DFT results

| Formula | Symmetry | Theory | Energy of formation [eV per atom] |
|---|---|---|---|
| HfSc₂MnSe₆ | #12 | r2SCAN+rVV10 | -1.6 |
| PtPdCo₆ | #123 | r²SCAN | 0.0 |
| SnSe₃ | #3 | r2SCAN+rVV10 | -0.3 |
| NiGe₂O₅ | #2 | r2SCAN+U | -1.7 |
| AlPS₄ | #112 | rev-vdW-DF2 | -0.6 |
| Pt₂TiSc | #2 | r²SCAN | -1.2 |
| NiSc₂Ca | #129 | r²SCAN | -0.1 |
| Cr₆B | #47 | r²SCAN | -0.1 |